Within r²SCAN, Pb4SbBr5 [C2/m] (on the lattice of Ba4SbBr5) (remark: doubtful) is found to have a hole mass (harmonic mean over directions) of 0.412 m_e.

Within LDA, a sheet of CrAsS4 (on the lattice of CrPS4) is found to have a magnetic moment of 0.49 μB per atom.

SbAs$_{3}$Se$_{6}$ [P2$_{1}$/m] (+0.8% [100] uniaxial strain) was studied in LDA, where its calculated smallest direct gap equals 0.643 eV.

MnCd$_{3}$Te$_{4}$ [R3m] (FM state) was studied in r²SCAN, where its formation energy equals -0.56 eV per atom.

C2H5F6N2Bi [P21/c] was studied in r²SCAN+D3(BJ), where its volume equals 11.2 Å³ per atom.

Within r²SCAN, CdGeO$_{3}$ [R$\bar{3}$c] is found to have a density of 7.459 g/cm³, a mean distance to the nearest neighbour of 1.972 Å, a lattice constant a of 5.273 Å, a lattice constant c of 12.93 Å and a mean distance from the Cd site to its 3 nearest neighbours of 2.205 Å. Measurements on CdGeO3 (diopside type, C2/c) find a density of 5.7 g/cm³ (direct density measurement).

Ga$_{2}$Cr$_{2}$Se$_{5}$ [P$\bar{3}$m1] was studied in r²SCAN+rVV10, where its magnetic moment equals 0.88 μB per atom.

Hg$_{2}$CdMgTe$_{4}$ [Pmm2] was studied in PET-OMAD-S (machine-learned potential), where its bulk modulus equals 37 GPa.